Relaxed structures from a DFT study of interstitial Zn at the Al core of the 30° Shockley partial in AlAs (F-43m)

They can include metastable forms and reference structures, such as a clean host or a free molecule. Learned potentials proposed many of the starting structures, and made any amorphous part.

The defect in the dipole's cell (Al288As288Zn), relaxed in r2SCAN:
577
Lattice="21.4726 -19.6914 0.9582 20.3661 19.6914 -0.876 0 0 16.0645" pbc="T T T"
As 12.513 9.419 -0.38
Al 14.85 10.231 -0.255
Al 28.771 10.227 -0.31
As 17.217 6.139 -0.208
As 24.189 6.126 -0.179
Al 19.543 6.949 -0.176
Al 26.503 6.936 -0.234
As 19.514 9.406 -0.188
As 26.467 9.394 -0.235
Al 21.835 10.22 -0.183
As 14.876 12.695 -0.228
Al 17.21 13.508 -0.152
Al 24.149 13.495 -0.176
Al 24.264 3.669 -0.123
As 21.835 12.679 -0.145
As 17.274 15.968 -0.057
As 24.171 15.954 -0.098
Al 15.237 0.414 0.035
Al 22.071 0.395 0.024
Al 19.607 16.804 -0.038
As 12.993 -0.463 0.125
Al 32.092 0.786 0.138
Al 26.911 -2.858 0.216
As 31.687 -3.595 0.348
Al 13.015 -2.927 0.28
Al 10.744 -6.314 0.467
Al 31.67 -6.082 0.462
As 10.778 -3.901 0.471
As 8.402 -7.021 0.596
Al 6.102 -2.902 0.713
Al 34.04 -2.821 0.807
As 6.151 -0.429 0.851
Al 3.911 0.442 0.959
As 41.273 -0.424 1.073
Al 38.97 0.409 1.144
As 34.2 -0.371 1.242
As 4.237 2.885 1.209
Al 6.596 3.687 1.272
As 6.655 6.147 1.372
Al 34.569 3.751 1.478
As 34.588 6.197 1.513
Al 9 6.937 1.552
Al 11.347 10.27 1.604
As 11.44 2.818 1.662
As 32.274 2.99 1.67
As 13.706 6.138 1.705
Al 29.963 6.991 1.659
As 29.941 9.44 1.679
As 9.597 -0.617 1.757
Al 13.763 3.679 1.78
Al 27.739 3.666 1.816
As 20.708 6.13 1.838
As 27.67 6.129 1.765
Al 23.027 6.943 1.828
Al 16.039 6.954 1.786
As 16.022 9.414 1.764
As 22.994 9.401 1.82
Al 18.351 10.227 1.818
Al 25.309 10.212 1.78
As 25.3 12.669 1.814
As 30.174 -0.409 1.893
As 18.458 2.859 1.887
As 25.431 2.851 1.886
Al 20.778 3.673 1.897
As 18.366 12.687 1.856
Al 20.688 13.506 1.873
Al 23.059 16.801 1.937
As 23.268 -0.423 2.029
Al 18.608 0.406 2.049
Al 25.581 0.393 1.989
As 20.741 15.967 1.961
As 16.304 -0.418 2.098
Al 11.786 0.403 2.052
As 18.753 -16.819 2.214
Al 21.07 -15.989 2.173
As 21.143 -13.528 2.249
Al 21.14 -6.15 2.248
As 21.082 -3.693 2.176
Al 16.438 -2.875 2.208
Al 23.4 -2.877 2.177
Al 16.529 -12.692 2.31
Al 23.466 -12.708 2.255
As 16.532 -10.237 2.334
As 23.493 -10.247 2.281
Al 18.845 -9.423 2.286
Al 25.821 -9.429 2.323
As 18.824 -6.966 2.267
As 25.817 -6.967 2.292
As 14.139 -3.71 2.307
As 28.113 -3.678 2.261
Al 30.441 -2.82 2.299
Al 14.18 -6.17 2.351
Al 28.146 -6.139 2.36
Al 9.564 -3.019 2.397
As 30.497 -10.276 2.465
Al 11.895 -9.459 2.467
As 11.88 -7.009 2.498
As 32.838 -6.94 2.507
Al 7.24 -6.21 2.613
Al 35.18 -6.147 2.724
As 7.254 -3.758 2.669
Al 7.501 0.414 2.737
As 35.23 -3.679 2.812
Zn 32.204 0.695 2.769
Al 37.587 -2.877 2.912
As 2.844 -0.426 2.976
Al 0.552 0.417 3.036
As 37.777 -0.419 3.12
Al 35.465 0.404 3.271
As 7.819 2.824 3.265
As 35.66 2.873 3.465
Al 33.433 6.985 3.545
Al 10.188 3.592 3.604
As 10.182 6.076 3.588
As 12.513 9.418 3.635
Al 31.154 3.784 3.72
As 31.11 6.225 3.662
Al 12.511 6.942 3.69
Al 28.78 10.239 3.697
As 28.894 2.849 3.824
As 14.943 2.855 3.827
As 17.211 6.131 3.808
As 24.194 6.13 3.832
Al 19.539 6.946 3.84
Al 26.506 6.949 3.774
As 19.516 9.405 3.827
As 26.473 9.407 3.777
Al 14.847 10.237 3.758
Al 21.838 10.223 3.832
As 14.867 12.704 3.785
Al 24.164 13.505 3.838
Al 29.041 0.378 3.946
As 21.951 2.854 3.912
Al 17.276 3.673 3.876
Al 24.261 3.671 3.884
As 21.847 12.685 3.869
Al 17.202 13.512 3.864
As 24.219 15.971 3.915
As 19.797 -0.422 4.047
As 26.722 -0.42 4.028
Al 22.098 0.399 4.023
As 17.256 15.973 3.959
Al 19.588 16.802 3.979
Al 15.082 0.407 4.072
As 22.222 -16.813 4.174
Al 17.603 -15.995 4.243
Al 24.552 -15.983 4.181
As 17.608 -3.699 4.211
As 24.582 -3.696 4.206
Al 19.915 -2.877 4.175
Al 26.906 -2.867 4.236
As 12.745 -0.431 4.188
As 17.669 -13.529 4.305
As 24.627 -13.524 4.266
Al 19.984 -12.707 4.265
Al 26.961 -12.708 4.328
As 20.002 -10.245 4.292
As 26.997 -10.242 4.344
Al 22.323 -9.428 4.286
As 15.354 -6.979 4.343
As 22.309 -6.968 4.264
Al 17.662 -6.156 4.277
Al 24.634 -6.153 4.286
Al 12.957 -2.886 4.3
As 13.07 -10.262 4.443
Al 15.375 -9.434 4.354
Al 29.332 -9.422 4.448
As 29.347 -6.945 4.394
As 31.708 -3.584 4.383
Al 10.689 -6.153 4.489
Al 31.677 -6.075 4.485
As 10.645 -3.661 4.501
As 8.395 -6.998 4.608
Al 6.174 -2.901 4.722
Al 34.082 -2.852 4.843
As 6.437 -0.435 4.817
Al 4.095 0.411 4.945
As 41.21 -0.425 5.094
Al 38.913 0.411 5.163
Al 32.285 0.67 5.151
As 4.267 2.869 5.215
As 34.439 -0.453 5.332
Al 6.614 3.676 5.271
As 6.663 6.14 5.376
Al 34.575 3.762 5.507
As 34.595 6.208 5.542
Al 9.004 6.936 5.56
Al 11.347 10.266 5.62
As 11.396 2.788 5.703
As 32.283 3.035 5.729
As 13.695 6.119 5.724
Al 29.951 7.009 5.68
As 29.937 9.454 5.693
Al 13.74 3.654 5.806
Al 27.714 3.681 5.814
As 27.659 6.142 5.777
Al 16.031 6.944 5.801
Al 23.027 6.942 5.84
As 16.019 9.407 5.775
As 22.992 9.399 5.835
Al 18.349 10.222 5.831
Al 25.307 10.208 5.795
As 25.294 12.664 5.834
As 18.462 2.859 5.898
As 25.412 2.854 5.898
Al 20.78 3.673 5.909
As 20.709 6.129 5.852
As 18.367 12.684 5.866
Al 20.69 13.506 5.883
Al 23.065 16.806 5.937
As 16.322 -0.425 6.048
As 30.23 -0.387 5.992
Al 18.619 0.405 6.027
Al 25.537 0.397 6.012
As 20.746 15.967 5.965
As 23.236 -0.427 6.053
As 18.749 -16.819 6.234
Al 21.066 -15.987 6.191
As 21.077 -3.695 6.198
Al 16.438 -2.88 6.206
Al 23.394 -2.88 6.195
As 21.14 -13.526 6.266
Al 16.536 -12.686 6.33
Al 23.462 -12.701 6.273
As 23.492 -10.242 6.297
Al 18.847 -9.422 6.306
Al 25.821 -9.426 6.341
As 18.822 -6.965 6.289
As 25.819 -6.964 6.309
Al 14.184 -6.175 6.35
Al 21.139 -6.152 6.267
As 14.14 -3.717 6.284
As 28.119 -3.674 6.279
Al 30.448 -2.812 6.329
Al 11.656 0.388 6.271
As 16.534 -10.232 6.357
Al 11.894 -9.46 6.449
As 11.882 -7.013 6.443
Al 28.149 -6.137 6.378
As 30.497 -10.278 6.478
As 32.839 -6.947 6.526
Al 7.235 -6.22 6.639
Al 9.536 -3.015 6.634
As 7.231 -3.774 6.723
Al 35.182 -6.162 6.755
As 35.232 -3.703 6.862
Al 37.584 -2.883 6.943
As 2.87 -0.418 6.92
Al 0.57 0.417 7.003
Al 7.368 0.438 6.959
As 37.796 -0.427 7.187
As 9.54 -0.608 7.256
As 7.78 2.858 7.302
Al 35.504 0.424 7.351
As 35.678 2.887 7.491
Al 10.166 3.609 7.634
As 10.174 6.087 7.606
Al 33.423 7.007 7.564
Al 31.104 3.793 7.707
As 31.101 6.237 7.681
Al 12.508 6.941 7.706
As 12.514 9.415 7.651
Al 28.768 10.234 7.715
As 14.966 2.857 7.84
As 28.845 2.887 7.832
As 17.218 6.139 7.822
As 24.184 6.129 7.85
Al 26.496 6.943 7.794
As 19.515 9.406 7.842
As 26.464 9.4 7.794
Al 14.852 10.226 7.776
Al 21.836 10.219 7.848
As 14.88 12.688 7.804
Al 28.992 0.434 7.918
As 21.941 2.852 7.93
Al 17.287 3.684 7.888
Al 24.252 3.672 7.902
Al 19.543 6.948 7.855
As 21.836 12.678 7.885
Al 17.213 13.505 7.879
Al 24.15 13.494 7.855
As 24.171 15.954 7.932
As 26.7 -0.416 8.028
Al 22.058 0.396 8.042
As 17.28 15.964 7.972
Al 19.611 16.801 7.994
As 19.75 -0.42 8.068
Al 15.238 0.414 8.066
As 22.231 -16.814 8.181
Al 24.561 -15.987 8.186
As 17.588 -3.693 8.229
As 24.58 -3.695 8.221
Al 19.899 -2.875 8.191
Al 26.903 -2.865 8.249
As 12.993 -0.463 8.156
Al 17.616 -15.989 8.265
As 17.674 -13.526 8.325
As 24.63 -13.527 8.273
Al 19.987 -12.706 8.284
Al 26.965 -12.72 8.338
As 20.005 -10.245 8.309
Al 22.325 -9.428 8.304
As 22.31 -6.969 8.28
Al 17.65 -6.151 8.295
Al 24.634 -6.153 8.302
Al 13.015 -2.927 8.312
As 26.996 -10.253 8.358
Al 15.364 -9.425 8.372
As 15.338 -6.968 8.362
As 29.342 -6.955 8.411
As 31.696 -3.607 8.403
As 13.048 -10.229 8.462
Al 29.33 -9.431 8.463
Al 10.744 -6.312 8.497
Al 31.672 -6.089 8.503
As 10.779 -3.9 8.502
As 8.4 -7.015 8.623
Al 6.103 -2.904 8.743
Al 34.05 -2.822 8.861
As 6.151 -0.43 8.882
Al 3.912 0.442 8.99
As 41.29 -0.428 9.105
Al 38.992 0.406 9.176
As 4.237 2.885 9.241
As 34.211 -0.38 9.275
Al 6.597 3.685 9.305
As 6.654 6.145 9.404
Al 34.546 3.747 9.516
As 34.584 6.196 9.55
Al 9 6.934 9.584
Al 11.348 10.259 9.637
As 11.44 2.817 9.695
As 32.24 3.017 9.669
As 13.707 6.136 9.737
Al 29.94 7.027 9.695
As 29.933 9.468 9.711
As 9.597 -0.617 9.788
Al 13.764 3.678 9.813
As 27.655 6.146 9.799
Al 16.04 6.951 9.819
As 16.024 9.41 9.796
Al 25.309 10.213 9.813
As 25.299 12.671 9.846
As 30.087 -0.434 9.911
As 18.457 2.859 9.919
As 25.407 2.858 9.917
Al 20.777 3.672 9.93
Al 27.709 3.685 9.854
As 20.708 6.13 9.871
Al 23.026 6.943 9.861
As 22.993 9.401 9.852
Al 18.353 10.223 9.85
As 18.368 12.683 9.888
Al 20.691 13.504 9.905
Al 25.518 0.401 10.016
As 20.744 15.964 9.993
Al 23.062 16.799 9.97
As 16.304 -0.417 10.13
As 23.223 -0.429 10.056
Al 11.787 0.402 10.084
Al 18.608 0.406 10.081
As 18.767 -16.821 10.249
Al 21.079 -15.989 10.207
As 21.073 -3.697 10.208
Al 16.438 -2.874 10.24
Al 23.389 -2.882 10.208
As 21.145 -13.529 10.282
Al 16.526 -12.693 10.344
Al 23.467 -12.71 10.288
As 23.491 -10.249 10.314
Al 18.843 -9.425 10.319
As 18.82 -6.968 10.299
As 25.81 -6.974 10.325
Al 21.136 -6.154 10.28
As 14.139 -3.708 10.34
As 28.095 -3.692 10.296
Al 30.416 -2.832 10.332
As 16.53 -10.238 10.366
Al 25.818 -9.434 10.355
Al 14.181 -6.168 10.384
Al 28.139 -6.15 10.394
Al 9.564 -3.019 10.429
Al 32.211 0.668 10.357
As 30.496 -10.281 10.497
Al 11.893 -9.452 10.501
As 11.88 -7.003 10.531
As 32.843 -6.955 10.539
Al 7.24 -6.21 10.646
As 7.254 -3.758 10.701
Al 35.186 -6.164 10.759
As 35.243 -3.703 10.848
Al 7.501 0.413 10.77
Al 37.597 -2.89 10.945
As 2.85 -0.428 11.009
Al 0.561 0.416 11.07
As 37.815 -0.435 11.154
Al 35.509 0.365 11.264
As 7.819 2.823 11.298
As 35.667 2.848 11.481
Al 10.188 3.591 11.636
As 10.182 6.074 11.621
Al 33.427 6.99 11.577
Al 31.128 3.837 11.679
As 31.092 6.268 11.691
Al 12.512 6.938 11.723
As 12.514 9.413 11.669
Al 28.777 10.247 11.738
As 28.878 2.85 11.837
As 17.212 6.13 11.842
Al 26.502 6.955 11.814
As 26.471 9.412 11.813
Al 14.849 10.23 11.793
As 14.872 12.694 11.82
Al 28.925 0.363 11.899
As 14.943 2.855 11.861
As 21.947 2.854 11.949
Al 17.277 3.672 11.911
Al 24.255 3.673 11.925
As 24.191 6.132 11.869
Al 19.54 6.945 11.874
As 19.517 9.404 11.86
Al 21.839 10.222 11.866
As 21.848 12.684 11.902
Al 17.205 13.505 11.897
Al 24.165 13.504 11.872
As 24.219 15.97 11.949
As 26.634 -0.429 12.048
As 17.263 15.964 11.993
Al 19.593 16.799 12.012
As 19.791 -0.423 12.084
Al 15.084 0.407 12.106
Al 22.089 0.399 12.065
As 22.227 -16.814 12.209
Al 24.555 -15.985 12.215
As 17.606 -3.7 12.244
As 24.567 -3.704 12.238
Al 19.912 -2.878 12.209
As 12.746 -0.43 12.221
Al 17.601 -16 12.268
As 17.667 -13.534 12.336
As 24.628 -13.525 12.299
Al 19.982 -12.711 12.297
As 19.999 -10.249 12.324
Al 22.32 -9.432 12.318
As 22.302 -6.973 12.296
Al 17.661 -6.156 12.31
Al 24.626 -6.16 12.318
Al 12.957 -2.885 12.333
Al 26.887 -2.871 12.266
Al 26.961 -12.71 12.361
As 26.995 -10.246 12.376
Al 15.373 -9.433 12.386
As 15.353 -6.978 12.375
As 29.344 -6.952 12.425
As 31.711 -3.605 12.397
As 13.068 -10.258 12.476
Al 29.331 -9.427 12.48
Al 10.689 -6.15 12.523
Al 31.678 -6.089 12.511
As 10.645 -3.659 12.534
As 8.393 -6.992 12.644
Al 6.175 -2.902 12.756
Al 34.083 -2.855 12.86
As 6.438 -0.436 12.851
Al 4.097 0.41 12.98
Al 32.246 0.654 12.952
As 41.221 -0.428 13.128
Al 38.927 0.41 13.195
As 4.268 2.868 13.249
As 34.401 -0.446 13.31
Al 6.614 3.675 13.304
As 6.663 6.139 13.409
Al 34.561 3.742 13.503
As 34.59 6.192 13.565
Al 9.004 6.935 13.593
As 11.396 2.788 13.736
As 32.263 3.012 13.65
Al 29.95 7.01 13.725
As 29.936 9.455 13.732
Al 11.347 10.265 13.652
Al 13.74 3.653 13.839
Al 27.724 3.676 13.84
As 13.695 6.119 13.758
As 27.661 6.138 13.812
Al 16.031 6.943 13.835
As 16.019 9.406 13.811
Al 25.307 10.208 13.833
As 30.181 -0.424 13.854
As 18.463 2.858 13.934
As 25.418 2.854 13.935
Al 20.782 3.672 13.948
As 20.71 6.129 13.887
Al 23.028 6.941 13.877
As 22.993 9.398 13.87
Al 18.349 10.221 13.865
As 18.367 12.682 13.902
As 25.294 12.664 13.87
Al 20.69 13.505 13.917
As 20.746 15.967 14
Al 23.065 16.806 13.971
As 16.324 -0.424 14.084
As 23.234 -0.428 14.095
Al 18.622 0.405 14.067
Al 25.534 0.397 14.067
Al 21.064 -15.988 14.223
As 21.076 -3.696 14.232
Al 16.438 -2.88 14.24
Al 23.392 -2.88 14.231
As 18.747 -16.82 14.262
As 21.138 -13.528 14.298
Al 23.46 -12.703 14.305
As 23.49 -10.244 14.33
Al 18.844 -9.425 14.338
As 18.82 -6.967 14.322
As 25.814 -6.968 14.34
Al 21.137 -6.153 14.3
As 14.14 -3.717 14.317
As 28.104 -3.682 14.304
Al 30.428 -2.826 14.315
Al 11.656 0.388 14.303
Al 16.529 -12.693 14.358
As 16.531 -10.237 14.388
Al 25.818 -9.429 14.373
Al 14.184 -6.175 14.383
Al 28.144 -6.143 14.408
As 30.497 -10.279 14.51
Al 11.893 -9.46 14.483
As 11.882 -7.012 14.477
As 32.839 -6.949 14.556
Al 7.235 -6.221 14.677
Al 9.536 -3.015 14.667
Al 35.182 -6.162 14.783
As 7.231 -3.774 14.758
As 35.233 -3.701 14.883
Al 37.586 -2.888 14.97
As 2.869 -0.418 14.955
Al 0.569 0.417 15.04
Al 7.368 0.438 14.993
As 37.792 -0.431 15.205
As 9.54 -0.608 15.289
Al 35.496 0.406 15.344
As 7.781 2.858 15.336
As 35.658 2.874 15.502
As 10.174 6.088 15.639
Al 33.426 7 15.588
Al 10.166 3.61 15.667
Al 31.146 3.736 15.71
As 31.117 6.197 15.702
Al 12.508 6.944 15.739
Al 29.091 0.42 15.896
As 14.966 2.857 15.873
As 28.873 2.87 15.85
Al 17.286 3.685 15.922
As 21.95 2.851 15.967
As 19.76 -0.419 16.107
As 26.763 -0.409 16.054
As 22.228 -16.814 16.215
Al 24.559 -15.987 16.219
Al 19.901 -2.874 16.226
Al 17.602 -15.995 16.289
As 24.63 -13.527 16.306
Al 19.983 -12.708 16.315
As 20.005 -10.247 16.34
Al 22.324 -9.427 16.336
As 22.313 -6.968 16.313
Al 17.651 -6.151 16.327
Al 24.637 -6.15 16.334
As 17.59 -3.693 16.262
As 24.587 -3.692 16.254
As 17.669 -13.531 16.353
Al 26.965 -12.719 16.371
As 26.997 -10.252 16.39
Al 15.364 -9.428 16.403
As 15.338 -6.97 16.394
As 29.342 -6.952 16.441
As 13.05 -10.235 16.492
Al 29.331 -9.429 16.495
